Relaxed structures from a DFT study of S on Ag's site at the 1/2⟨110⟩ edge dislocation in Ag (Fm-3m)

They can include metastable forms and reference structures, such as a clean host or a free molecule. Learned potentials proposed many of the starting structures, and made any amorphous part.

The defect in the dipole's cell (Ag743S), relaxed in PBEsol with the first 504 atoms held:
744
Lattice="44.7243 0 0 0.0742 28.0606 2.4825 0 0 9.93" pbc="T T T"
Ag 2.851 1.278 0.74
Ag 17.828 1.309 0.727
Ag 5.831 1.37 0.713
Ag 8.823 1.406 0.7
Ag 11.834 1.407 0.698
Ag 14.84 1.382 0.706
Ag 21.371 8.113 0.733
Ag 35.686 0.871 0.828
Ag 38.652 0.923 0.821
Ag 41.619 1.02 0.801
Ag 44.594 1.149 0.772
Ag 20.813 1.187 0.76
Ag 2.205 8.219 0.763
Ag 18.615 8.267 0.823
Ag 4.942 8.344 0.886
Ag 15.89 8.344 0.969
Ag 7.666 8.354 1.034
Ag 10.408 8.318 1.119
Ag 13.159 8.323 1.093
Ag 7.291 3.689 1.427
Ag 10.323 3.689 1.405
Ag 13.361 3.683 1.412
Ag 16.388 3.652 1.448
Ag 22.384 3.413 1.539
Ag 1.283 3.509 1.516
Ag 19.396 3.549 1.497
Ag 4.277 3.631 1.471
Ag 34.165 10.188 1.512
Ag 36.99 10.206 1.524
Ag 39.812 10.262 1.542
Ag 28.304 3.215 1.581
Ag 31.247 3.175 1.585
Ag 34.188 3.17 1.587
Ag 37.128 3.201 1.586
Ag 25.353 3.294 1.567
Ag 40.073 3.27 1.574
Ag 43.03 3.377 1.551
Ag 42.62 10.367 1.566
Ag 0.684 10.513 1.605
Ag 20.121 10.562 1.635
Ag 39.712 17.345 1.584
Ag 3.462 10.659 1.667
Ag 6.243 10.733 1.748
Ag 17.342 10.686 1.708
Ag 42.49 17.479 1.653
Ag 0.55 17.631 1.697
Ag 3.353 17.748 1.724
Ag 6.171 17.817 1.743
Ag 14.646 17.824 1.748
Ag 9.02 10.729 1.817
Ag 11.79 10.718 1.832
Ag 14.562 10.723 1.789
Ag 8.997 17.844 1.758
Ag 11.822 17.844 1.761
Ag 8.808 5.973 2.09
Ag 11.844 5.965 2.076
Ag 14.892 5.957 2.115
Ag 17.975 5.896 2.209
Ag 5.738 5.956 2.161
Ag 41.464 5.625 2.344
Ag 23.972 5.651 2.331
Ag 44.409 5.737 2.311
Ag 21.005 5.773 2.288
Ag 2.676 5.865 2.253
Ag 29.819 5.511 2.363
Ag 32.726 5.492 2.366
Ag 35.631 5.503 2.367
Ag 38.542 5.545 2.361
Ag 26.904 5.562 2.354
Ag 38.371 12.588 2.378
Ag 41.173 12.672 2.41
Ag 43.964 12.809 2.443
Ag 7.437 27.154 2.445
Ag 10.408 27.176 2.444
Ag 13.383 27.163 2.445
Ag 2.026 12.96 2.481
Ag 4.818 13.067 2.527
Ag 40.976 19.775 2.482
Ag 40.269 26.726 2.541
Ag 43.249 26.849 2.509
Ag 1.503 26.981 2.479
Ag 4.472 27.089 2.455
Ag 16.354 27.112 2.452
Ag 7.614 13.105 2.576
Ag 10.404 13.104 2.605
Ag 13.193 13.098 2.594
Ag 15.985 13.076 2.55
Ag 43.745 19.926 2.555
Ag 1.839 20.052 2.575
Ag 4.688 20.14 2.578
Ag 7.549 20.188 2.581
Ag 10.413 20.203 2.584
Ag 13.275 20.193 2.583
Ag 37.287 26.649 2.564
Ag 1.36 1.215 3.238
Ag 4.34 1.331 3.207
Ag 19.32 1.252 3.226
Ag 7.325 1.394 3.187
Ag 10.328 1.41 3.181
Ag 13.339 1.399 3.183
Ag 16.335 1.353 3.197
Ag 31.307 7.837 3.17
Ag 34.17 7.833 3.171
Ag 25.595 7.933 3.179
Ag 28.447 7.867 3.174
Ag 37.033 7.854 3.174
Ag 39.893 7.911 3.177
Ag 22.768 8.042 3.195
Ag 42.737 8.008 3.181
Ag 0.821 8.142 3.21
Ag 39.749 14.986 3.238
Ag 34.2 0.86 3.31
Ag 37.169 0.891 3.308
Ag 40.134 0.966 3.295
Ag 43.105 1.082 3.269
Ag 19.987 8.192 3.252
Ag 3.578 8.291 3.299
Ag 42.539 15.107 3.282
Ag 0.601 15.26 3.319
Ag 17.251 8.322 3.375
Ag 6.304 8.363 3.445
Ag 3.395 15.386 3.351
Ag 6.198 15.457 3.383
Ag 9.004 15.478 3.409
Ag 11.808 15.476 3.415
Ag 14.612 15.46 3.395
Ag 0.195 22.325 3.434
Ag 3.134 22.431 3.405
Ag 6.052 22.502 3.391
Ag 8.961 22.537 3.387
Ag 11.866 22.54 3.388
Ag 14.774 22.515 3.392
Ag 14.527 8.338 3.522
Ag 41.941 22.197 3.485
Ag 9.034 8.334 3.572
Ag 11.785 8.315 3.603
Ag 38.895 22.092 3.571
Ag 5.781 3.67 3.93
Ag 8.806 3.692 3.894
Ag 11.843 3.686 3.887
Ag 14.876 3.675 3.91
Ag 23.871 3.349 4.037
Ag 41.549 3.32 4.047
Ag 44.516 3.442 4.017
Ag 20.892 3.481 4.002
Ag 2.778 3.575 3.977
Ag 17.894 3.609 3.955
Ag 35.578 10.193 3.999
Ag 38.402 10.228 4.015
Ag 41.218 10.309 4.035
Ag 26.83 3.249 4.058
Ag 29.776 3.19 4.066
Ag 32.718 3.168 4.068
Ag 35.658 3.181 4.069
Ag 38.599 3.23 4.064
Ag 44.016 10.436 4.065
Ag 2.073 10.59 4.115
Ag 41.101 17.405 4.104
Ag 18.733 10.634 4.151
Ag 4.852 10.708 4.189
Ag 15.952 10.715 4.233
Ag 43.88 17.557 4.16
Ag 1.949 17.695 4.195
Ag 4.76 17.789 4.216
Ag 7.584 17.835 4.234
Ag 10.41 17.846 4.244
Ag 13.234 17.837 4.239
Ag 43.327 24.556 4.23
Ag 1.575 24.684 4.197
Ag 4.529 24.784 4.176
Ag 7.472 24.844 4.168
Ag 16.298 24.805 4.175
Ag 10.412 24.866 4.168
Ag 13.353 24.854 4.169
Ag 7.633 10.738 4.27
Ag 10.406 10.721 4.314
Ag 13.175 10.72 4.3
Ag 40.337 24.427 4.273
Ag 16.433 5.937 4.64
Ag 7.278 5.972 4.6
Ag 10.327 5.968 4.559
Ag 13.363 5.963 4.571
Ag 19.499 5.839 4.736
Ag 4.199 5.92 4.693
Ag 28.363 5.532 4.842
Ag 31.273 5.498 4.847
Ag 34.178 5.494 4.849
Ag 37.086 5.52 4.848
Ag 25.441 5.602 4.827
Ag 40.001 5.581 4.837
Ag 22.495 5.708 4.795
Ag 42.932 5.678 4.812
Ag 1.173 5.801 4.769
Ag 36.968 12.568 4.845
Ag 39.773 12.623 4.877
Ag 42.57 12.736 4.909
Ag 0.633 12.886 4.944
Ag 39.609 19.711 4.902
Ag 2.988 27.04 4.948
Ag 5.954 27.127 4.931
Ag 14.869 27.143 4.93
Ag 17.839 27.069 4.942
Ag 8.922 27.17 4.926
Ag 11.896 27.174 4.927
Ag 3.421 13.022 4.986
Ag 17.383 13.045 5.007
Ag 6.216 13.094 5.035
Ag 42.354 19.851 5.01
Ag 38.779 26.68 5.037
Ag 41.759 26.784 5.008
Ag 44.739 26.916 4.976
Ag 9.01 13.107 5.078
Ag 11.798 13.101 5.087
Ag 14.588 13.092 5.058
Ag 0.425 19.994 5.052
Ag 3.261 20.101 5.06
Ag 6.118 20.168 5.062
Ag 8.981 20.199 5.065
Ag 11.844 20.201 5.067
Ag 14.705 20.178 5.064
Ag 44.594 1.149 5.736
Ag 20.813 1.187 5.725
Ag 2.851 1.278 5.705
Ag 17.828 1.309 5.692
Ag 5.831 1.37 5.678
Ag 8.823 1.406 5.665
Ag 11.834 1.407 5.663
Ag 14.84 1.382 5.671
Ag 29.877 7.848 5.654
Ag 32.739 7.832 5.652
Ag 35.602 7.84 5.655
Ag 27.019 7.895 5.659
Ag 38.464 7.878 5.658
Ag 24.177 7.982 5.667
Ag 41.318 7.954 5.66
Ag 21.371 8.113 5.698
Ag 44.147 8.07 5.673
Ag 2.206 8.219 5.728
Ag 38.352 14.95 5.695
Ag 41.145 15.039 5.744
Ag 35.686 0.87 5.793
Ag 38.651 0.923 5.786
Ag 41.619 1.02 5.766
Ag 18.615 8.267 5.788
Ag 43.932 15.184 5.784
Ag 1.997 15.329 5.818
Ag 4.796 15.429 5.849
Ag 4.942 8.344 5.851
Ag 15.89 8.344 5.934
Ag 16.013 15.44 5.86
Ag 7.601 15.472 5.88
Ag 10.407 15.479 5.898
Ag 13.21 15.471 5.89
Ag 43.437 22.262 5.939
Ag 1.668 22.382 5.9
Ag 4.594 22.471 5.879
Ag 7.507 22.523 5.871
Ag 10.414 22.542 5.87
Ag 13.32 22.531 5.872
Ag 7.666 8.354 5.999
Ag 40.428 22.137 6.005
Ag 10.408 8.318 6.084
Ag 13.159 8.323 6.058
Ag 4.277 3.631 6.436
Ag 7.291 3.689 6.392
Ag 10.324 3.689 6.37
Ag 13.361 3.683 6.378
Ag 16.388 3.652 6.413
Ag 28.304 3.215 6.546
Ag 25.353 3.294 6.532
Ag 40.073 3.27 6.54
Ag 22.384 3.413 6.504
Ag 43.03 3.377 6.516
Ag 1.283 3.509 6.481
Ag 19.396 3.549 6.462
Ag 34.165 10.188 6.477
Ag 36.99 10.206 6.489
Ag 39.812 10.262 6.507
Ag 42.62 10.367 6.531
Ag 39.712 17.345 6.549
Ag 31.247 3.175 6.55
Ag 34.188 3.17 6.552
Ag 37.128 3.201 6.55
Ag 0.684 10.512 6.57
Ag 20.121 10.562 6.6
Ag 3.462 10.659 6.632
Ag 42.49 17.479 6.618
Ag 8.942 24.859 6.65
Ag 6.243 10.733 6.713
Ag 17.343 10.687 6.673
Ag 0.55 17.631 6.662
Ag 3.353 17.748 6.689
Ag 6.171 17.817 6.708
Ag 8.997 17.844 6.723
Ag 11.822 17.844 6.725
Ag 14.646 17.824 6.713
Ag 41.834 24.489 6.733
Ag 0.092 24.622 6.695
Ag 3.054 24.738 6.667
Ag 6.001 24.819 6.653
Ag 14.825 24.834 6.654
Ag 11.883 24.864 6.651
Ag 9.02 10.73 6.781
Ag 11.79 10.718 6.797
Ag 14.563 10.723 6.754
Ag 38.835 24.379 6.779
Ag 11.843 5.965 7.041
Ag 5.738 5.956 7.126
Ag 8.807 5.973 7.055
Ag 14.893 5.957 7.08
Ag 2.676 5.865 7.218
Ag 17.974 5.896 7.174
Ag 29.819 5.511 7.328
Ag 32.726 5.492 7.331
Ag 35.631 5.503 7.332
Ag 38.542 5.546 7.326
Ag 26.904 5.562 7.319
Ag 41.464 5.625 7.309
Ag 23.972 5.651 7.296
Ag 44.409 5.737 7.276
Ag 21.005 5.773 7.252
Ag 38.371 12.589 7.343
Ag 41.173 12.673 7.375
Ag 43.964 12.809 7.408
Ag 2.026 12.96 7.446
Ag 40.976 19.775 7.447
Ag 1.503 26.981 7.444
Ag 4.472 27.089 7.42
Ag 16.354 27.112 7.416
Ag 7.437 27.154 7.41
Ag 10.408 27.176 7.409
Ag 13.383 27.163 7.411
Ag 4.818 13.067 7.492
Ag 7.614 13.105 7.541
Ag 15.985 13.076 7.515
Ag 43.745 19.926 7.52
Ag 1.839 20.052 7.54
Ag 4.688 20.14 7.543
Ag 7.549 20.188 7.546
Ag 10.413 20.203 7.549
Ag 13.275 20.193 7.548
Ag 37.287 26.649 7.529
Ag 40.269 26.726 7.506
Ag 43.249 26.849 7.474
Ag 10.404 13.104 7.57
Ag 13.192 13.098 7.559
Ag 10.327 1.41 8.146
Ag 13.339 1.398 8.148
Ag 31.307 7.837 8.135
Ag 34.17 7.833 8.136
Ag 25.595 7.933 8.144
Ag 28.447 7.867 8.139
Ag 37.033 7.854 8.139
Ag 39.893 7.911 8.141
Ag 42.737 8.008 8.146
Ag 43.105 1.082 8.234
Ag 1.36 1.215 8.203
Ag 4.34 1.331 8.172
Ag 19.32 1.252 8.191
Ag 7.325 1.394 8.152
Ag 16.335 1.353 8.162
Ag 22.768 8.043 8.16
Ag 0.821 8.142 8.175
Ag 19.987 8.192 8.217
Ag 39.749 14.986 8.203
Ag 42.539 15.107 8.247
Ag 34.2 0.86 8.275
Ag 37.169 0.891 8.273
Ag 40.134 0.966 8.26
Ag 3.578 8.291 8.264
Ag 17.251 8.322 8.34
Ag 0.601 15.26 8.284
Ag 3.395 15.386 8.316
Ag 6.198 15.457 8.348
Ag 6.304 8.363 8.41
Ag 9.004 15.478 8.374
Ag 11.808 15.476 8.38
Ag 14.612 15.46 8.36
Ag 41.941 22.198 8.45
Ag 0.196 22.325 8.399
Ag 3.134 22.43 8.37
Ag 6.052 22.502 8.356
Ag 8.961 22.537 8.352
Ag 11.866 22.54 8.353
Ag 14.774 22.515 8.357
Ag 9.034 8.333 8.537
Ag 14.527 8.338 8.487
Ag 38.895 22.092 8.536
Ag 11.785 8.315 8.568
Ag 2.778 3.575 8.942
Ag 17.894 3.609 8.92
Ag 5.782 3.67 8.895
Ag 8.805 3.692 8.86
Ag 11.843 3.686 8.852
Ag 14.877 3.675 8.874
Ag 26.83 3.249 9.023
Ag 29.776 3.19 9.031
Ag 32.718 3.168 9.033
Ag 35.658 3.181 9.034
Ag 38.599 3.23 9.029
Ag 23.871 3.349 9.002
Ag 41.55 3.319 9.012
Ag 44.516 3.442 8.982
Ag 20.893 3.481 8.967
Ag 35.578 10.193 8.964
Ag 38.402 10.228 8.98
Ag 41.218 10.309 9
Ag 44.016 10.436 9.03
Ag 2.073 10.59 9.08
Ag 18.732 10.634 9.116
Ag 41.101 17.405 9.068
Ag 43.88 17.557 9.124
Ag 4.529 24.783 9.141
Ag 7.472 24.844 9.133
Ag 16.298 24.805 9.14
Ag 10.413 24.866 9.133
Ag 13.353 24.854 9.134
Ag 4.852 10.708 9.154
Ag 7.633 10.737 9.235
Ag 15.952 10.715 9.198
Ag 1.949 17.695 9.159
Ag 4.761 17.789 9.18
Ag 7.584 17.835 9.198
Ag 10.41 17.847 9.208
Ag 13.234 17.837 9.203
Ag 40.337 24.427 9.238
Ag 43.327 24.556 9.195
Ag 1.575 24.684 9.162
Ag 10.405 10.721 9.279
Ag 13.175 10.721 9.265
Ag 10.328 5.968 9.524
Ag 13.363 5.963 9.535
Ag 16.434 5.937 9.606
Ag 7.278 5.973 9.566
Ag 1.173 5.801 9.734
Ag 19.5 5.839 9.701
Ag 4.199 5.92 9.658
Ag 28.363 5.532 9.807
Ag 31.273 5.498 9.812
Ag 34.178 5.494 9.814
Ag 37.086 5.52 9.813
Ag 25.441 5.602 9.792
Ag 40.001 5.581 9.802
Ag 22.495 5.708 9.76
Ag 42.932 5.678 9.777
Ag 36.968 12.568 9.81
Ag 39.773 12.623 9.842
Ag 42.57 12.736 9.874
Ag 0.633 12.886 9.909
Ag 39.609 19.711 9.866
Ag 44.739 26.916 9.94
Ag 2.988 27.04 9.912
Ag 5.954 27.127 9.895
Ag 14.869 27.143 9.894
Ag 17.839 27.069 9.906
Ag 8.921 27.17 9.89
Ag 11.896 27.174 9.892
Ag 3.421 13.022 9.951
Ag 17.383 13.045 9.972
Ag 6.216 13.094 10
Ag 9.01 13.106 10.043
Ag 14.588 13.092 10.023
Ag 42.354 19.851 9.974
Ag 0.425 19.994 10.016
Ag 3.261 20.101 10.024
Ag 6.118 20.168 10.026
Ag 8.981 20.199 10.029
Ag 11.844 20.201 10.031
Ag 14.705 20.178 10.028
Ag 38.779 26.68 10.001
Ag 41.759 26.784 9.972
Ag 11.798 13.101 10.052
Ag 29.877 7.848 10.619
Ag 32.739 7.832 10.617
Ag 35.602 7.84 10.62
Ag 27.019 7.895 10.624
Ag 38.464 7.878 10.623
Ag 24.177 7.982 10.632
Ag 41.318 7.954 10.625
Ag 44.147 8.07 10.638
Ag 38.352 14.95 10.66
Ag 41.145 15.039 10.708
Ag 43.932 15.184 10.748
Ag 1.997 15.329 10.782
Ag 4.796 15.429 10.813
Ag 16.014 15.439 10.824
Ag 7.601 15.472 10.844
Ag 4.595 22.471 10.843
Ag 7.507 22.523 10.835
Ag 10.414 22.542 10.834
Ag 13.32 22.531 10.836
Ag 10.406 15.479 10.862
Ag 13.21 15.471 10.854
Ag 43.437 22.262 10.903
Ag 1.668 22.382 10.864
Ag 40.428 22.137 10.969
Ag 3.054 24.739 11.631
Ag 6.002 24.819 11.617
Ag 14.825 24.834 11.618
Ag 8.943 24.859 11.614
Ag 11.883 24.864 11.615
Ag 38.835 24.379 11.743
Ag 41.834 24.489 11.697
Ag 0.092 24.622 11.659
Ag 26.77 0.942 0.815
Ag 29.735 0.879 0.824
Ag 32.71 0.858 0.824
Ag 23.798 1.05 0.792
Ag 28.517 10.221 1.529
Ag 31.339 10.195 1.513
Ag 25.702 10.288 1.554
Ag 22.903 10.408 1.585
Ag 25.835 17.363 1.598
Ag 23.062 17.523 1.66
Ag 20.274 17.668 1.701
Ag 17.467 17.769 1.726
Ag 32.741 19.721 2.138
Ag 29.981 19.711 2.179
Ag 35.503 19.688 2.205
Ag 32.763 12.557 2.337
Ag 35.566 12.558 2.35
Ag 38.239 19.675 2.345
S 27.315 19.853 2.321
Ag 27.155 12.608 2.388
Ag 29.958 12.571 2.353
Ag 24.356 12.705 2.423
Ag 21.566 12.852 2.457
Ag 18.779 12.996 2.5
Ag 24.622 19.805 2.496
Ag 25.296 26.75 2.53
Ag 22.304 26.887 2.5
Ag 19.325 27.016 2.47
Ag 21.835 19.965 2.56
Ag 18.998 20.08 2.575
Ag 16.14 20.155 2.579
Ag 31.274 26.628 2.566
Ag 34.291 26.627 2.572
Ag 28.273 26.657 2.554
Ag 34.162 14.929 3.149
Ag 28.582 14.95 3.191
Ag 31.375 14.934 3.151
Ag 36.954 14.933 3.187
Ag 25.785 15.009 3.245
Ag 28.252 0.903 3.306
Ag 31.22 0.864 3.306
Ag 25.285 0.99 3.286
Ag 22.309 1.116 3.256
Ag 22.994 15.141 3.289
Ag 20.209 15.299 3.324
Ag 17.415 15.407 3.36
Ag 20.626 22.358 3.43
Ag 17.69 22.453 3.403
Ag 23.601 22.225 3.474
Ag 26.647 22.091 3.563
Ag 35.828 22.058 3.646
Ag 29.804 22.089 3.679
Ag 32.797 22.072 3.674
Ag 30.001 17.308 3.948
Ag 32.77 17.315 3.916
Ag 35.541 17.3 3.945
Ag 27.108 10.246 4.024
Ag 29.927 10.203 4.002
Ag 32.752 10.189 3.992
Ag 27.214 17.309 4.036
Ag 38.32 17.31 4.023
Ag 24.3 10.339 4.051
Ag 21.51 10.482 4.089
Ag 24.433 17.426 4.116
Ag 21.659 17.595 4.165
Ag 18.867 17.724 4.196
Ag 16.056 17.802 4.22
Ag 22.222 24.59 4.221
Ag 19.249 24.716 4.191
Ag 28.227 24.348 4.302
Ag 34.307 24.347 4.345
Ag 25.226 24.437 4.255
Ag 31.283 24.367 4.347
Ag 37.33 24.351 4.318
Ag 31.38 19.722 4.626
Ag 34.14 19.707 4.641
Ag 28.628 19.685 4.71
Ag 28.556 12.583 4.85
Ag 31.36 12.559 4.825
Ag 34.164 12.555 4.823
Ag 36.882 19.671 4.752
Ag 25.754 12.648 4.887
Ag 22.959 12.771 4.923
Ag 25.917 19.716 4.946
Ag 20.173 12.931 4.961
Ag 23.196 19.886 5.023
Ag 29.766 26.638 5.045
Ag 26.785 26.694 5.026
Ag 23.806 26.808 4.993
Ag 20.815 26.953 4.965
Ag 20.4 20.027 5.051
Ag 17.562 20.123 5.059
Ag 32.788 26.633 5.056
Ag 35.794 26.633 5.053
Ag 32.769 14.93 5.628
Ag 35.557 14.927 5.647
Ag 29.981 14.935 5.651
Ag 27.184 14.961 5.704
Ag 26.77 0.94 5.78
Ag 29.736 0.878 5.789
Ag 32.712 0.859 5.79
Ag 23.798 1.051 5.756
Ag 24.387 15.06 5.754
Ag 21.604 15.226 5.79
Ag 18.813 15.361 5.825
Ag 22.105 22.298 5.931
Ag 19.154 22.41 5.897
Ag 16.23 22.489 5.878
Ag 25.121 22.164 5.998
Ag 28.214 22.078 6.1
Ag 34.308 22.063 6.148
Ag 37.358 22.065 6.097
Ag 31.288 22.077 6.159
Ag 31.388 17.315 6.407
Ag 34.157 17.309 6.404
Ag 28.517 10.22 6.494
Ag 31.34 10.191 6.478
Ag 25.702 10.287 6.519
Ag 28.612 17.313 6.457
Ag 36.931 17.296 6.464
Ag 22.902 10.404 6.551
Ag 25.828 17.359 6.556
Ag 23.052 17.516 6.629
Ag 20.269 17.667 6.665
Ag 17.465 17.769 6.692
Ag 23.72 24.523 6.717
Ag 20.732 24.659 6.685
Ag 17.772 24.765 6.664
Ag 35.821 24.342 6.818
Ag 26.727 24.395 6.766
Ag 29.749 24.354 6.809
Ag 32.794 24.352 6.831
Ag 30.019 19.714 7.125
Ag 32.772 19.719 7.104
Ag 35.519 19.689 7.17
Ag 29.958 12.564 7.318
Ag 32.761 12.555 7.303
Ag 35.566 12.558 7.315
Ag 27.298 19.693 7.305
Ag 38.246 19.674 7.311
Ag 27.154 12.604 7.352
Ag 24.355 12.698 7.39
Ag 21.566 12.855 7.423
Ag 19.325 27.016 7.434
Ag 18.779 12.998 7.466
Ag 24.577 19.81 7.481
Ag 21.804 19.963 7.525
Ag 18.983 20.08 7.542
Ag 16.134 20.155 7.545
Ag 31.277 26.632 7.532
Ag 34.294 26.627 7.539
Ag 28.276 26.656 7.526
Ag 25.295 26.752 7.493
Ag 22.307 26.886 7.461
Ag 31.374 14.934 8.116
Ag 34.162 14.928 8.116
Ag 22.306 1.118 8.224
Ag 28.583 14.944 8.151
Ag 36.954 14.932 8.152
Ag 25.786 15.005 8.208
Ag 28.253 0.905 8.268
Ag 31.223 0.864 8.272
Ag 25.285 0.993 8.252
Ag 22.998 15.147 8.254
Ag 20.212 15.3 8.291
Ag 17.415 15.408 8.325
Ag 23.591 22.238 8.43
Ag 20.622 22.359 8.394
Ag 17.69 22.454 8.368
Ag 26.653 22.111 8.533
Ag 29.757 22.077 8.613
Ag 32.795 22.07 8.638
Ag 35.826 22.058 8.614
Ag 30 17.311 8.909
Ag 32.772 17.315 8.88
Ag 35.542 17.299 8.911
Ag 27.108 10.248 8.989
Ag 29.927 10.203 8.969
Ag 32.752 10.189 8.959
Ag 24.301 10.339 9.018
Ag 27.224 17.321 8.987
Ag 38.321 17.309 8.989
Ag 21.51 10.484 9.056
Ag 24.449 17.439 9.08
Ag 21.667 17.599 9.132
Ag 18.871 17.725 9.162
Ag 16.057 17.802 9.185
Ag 25.216 24.46 9.218
Ag 22.22 24.597 9.183
Ag 19.249 24.717 9.155
Ag 34.308 24.345 9.311
Ag 28.232 24.354 9.28
Ag 31.271 24.352 9.306
Ag 37.331 24.352 9.283
Ag 31.396 19.72 9.587
Ag 34.147 19.708 9.609
Ag 28.681 19.688 9.659
Ag 36.884 19.671 9.72
Ag 28.555 12.587 9.817
Ag 31.359 12.564 9.79
Ag 34.163 12.556 9.789
Ag 25.755 12.651 9.854
Ag 22.961 12.778 9.888
Ag 20.174 12.931 9.926
Ag 25.964 19.735 9.897
Ag 20.813 26.955 9.931
Ag 23.211 19.897 9.987
Ag 20.406 20.028 10.02
Ag 17.563 20.123 10.027
Ag 29.772 26.637 10.011
Ag 32.785 26.627 10.019
Ag 35.793 26.633 10.018
Ag 26.785 26.697 9.995
Ag 23.8 26.818 9.961
Ag 29.978 14.942 10.614
Ag 32.766 14.935 10.593
Ag 35.557 14.927 10.612
Ag 27.184 14.975 10.666
Ag 24.39 15.072 10.714
Ag 21.606 15.228 10.756
Ag 18.814 15.361 10.789
Ag 16.231 22.489 10.843
Ag 25.058 22.191 10.929
Ag 22.096 22.303 10.893
Ag 19.154 22.412 10.862
Ag 28.219 22.079 11.057
Ag 31.274 22.068 11.115
Ag 34.302 22.063 11.114
Ag 37.357 22.066 11.062
Ag 28.604 17.313 11.435
Ag 31.376 17.324 11.369
Ag 34.15 17.31 11.371
Ag 36.928 17.296 11.428
Ag 17.772 24.765 11.629
Ag 26.714 24.382 11.727
Ag 23.708 24.531 11.691
Ag 20.731 24.66 11.653
Ag 29.744 24.343 11.778
Ag 32.789 24.348 11.794
Ag 35.82 24.342 11.782
